First-principles data

HSE06 run on SnSiGe2 (Pmc21), In substituting for Sn (site 2 of 2), 1 in 8 (remark: doubtful: it includes the strain energy of another functional's geometry) finished: energy of substitution = 0.53 eV
DD-RSH-CAM run on MgHgZnSe3 (P3m1), Tl substituting for Hg, 1 in 4 finished: theoretical E_gap (HOMO-LUMO) = 0.000 eV
PBEsol run on Pr2Pt2In (P4/mbm), (100) surface, 3.9 Å film finished: electron work function = 2.36 eV
PBEsol run on Co4Ge6Hf (I-42m), Zn_Ge (site 1 of 2), 1 in 18 finished: density of electronic states g(E) within roughly 0.4 eV on either side of the Fermi level = 0.506 states/eV per atom
r2SCAN run on AsMg2P3Sn2 (C2) finished: cell length a = 13.02 Å, unit-cell parameter b = 5.931 Å, lattice constant c = 5.964 Å
HSE06 run on O2SnV (R-3m), (11-20) facet, 6.1 Å film finished: theoretical energy band gap = 0.00 eV
rVV10 run on HfSe8Ti2Zr (C2/m), 2D sheet, 1 layer finished: cleaving energy = 0.42 J/m²
r2SCAN run on CaCuIrLa (Amm2), (110) facet, 8.6 Å film finished: density of electronic states g(E) within roughly 0.2 eV on either side of the Fermi level = 0.519 states/eV per atom
MS1 run on In2N4ScY (C2/m) (remark: doubtful: it includes the strain energy of another functional's geometry) finished: ΔHf = -0.78 eV per atom
r2SCANh run on AgBr4Cl2CuRb2 (I4/mmm), O_Cl, 1 in 8 finished: maximum site-projected spin moment = 0.219 Bohr magnetons
PBEsol run on S2SeTe2Zn5 (Cm) finished: theoretical widest gap in the density of states around EF = 0.988 eV, theoretical E_gap (HOMO-LUMO) = 0.988 eV
PBEsol run on F2Fe2OSe2Sr2 (I4/mmm), (100) facet, 6.0 Å film finished: electron work function = 3.81 eV
rev-vdW-DF2 run on AgBa4Ge (C2/c), (001) facet, 6.2 Å film (remark: doubtful: it includes the strain energy of another functional's geometry) finished: surface formation energy = 0.32 J/m²
rigid-ion Morse (force field) run on BaMg3O6Sr2 (C2) finished: bulk modulus K = 70 GPa
r2SCAN run on MnCuO2 (I4122) finished: magnetization M = 1.00 μB/atom
r2SCAN run on Sn3Se4 (R-3m), neutral Se vacancy (6-fold site), 28-atom cell finished: density of electronic states g(E) within roughly 0.4 eV on either side of the Fermi level = 0.404 states/eV per atom
r2SCAN run on AuAg5Zn6 (C2/m), (100) surface, 20.3 Å film (remark: doubtful: the k-mesh, or the interpolation on it, may be too coarse) finished: electron work function = 4.65 eV
HSE06 run on magnesium monoxide (P63mc), (10-10) facet, 11.3 Å film finished: surface formation energy = 1.57 J/m²; vs measured: MgO (Fm-3m): mean surface energy 1 J/m² (298 K, in vacuum)
PBEsol run on IrRh3 (I4/mmm), Ru_Rh (site 1 of 2), 1 in 24 finished: density of electronic states g(E) within roughly 0.4 eV on either side of the Fermi level = 1.180 states/eV per atom
r2SCAN run on FeCu2Al4 (R-3m), (10-11) surface, 10.5 Å film finished: mean nearest-neighbour (NN) spacing = 2.416 Å, extent of the slab's atomic coordinates along the surface normal = 9.322 Å, shortest interatomic contact = 2.375 Å
HSEsol run on Pd5S2 (C2/c) finished: density of electronic states g(E) within roughly 0.4 eV on either side of the Fermi level = 0.386 states/eV per atom
PBEsol run on Co3Cu3Pt2 (Pmmm), Va_Pt^{×} (next to 4 Co and 8 Cu), 32-atom cell, from the pure elements finished: E_f = 2.13 eV
HSE06 run on AsPSr2Zn, (100) slab, about 14 Å thick (on the ordered crystal's own axes), with N for the outermost P finished: theoretical energy band gap = 1.06 eV
BEEF-vdW run on CGeSiSn (Pmm2), (010) facet, 9.4 Å film (remark: doubtful: it includes the strain energy of another functional's geometry) finished: surface formation energy = 1.02 J/m²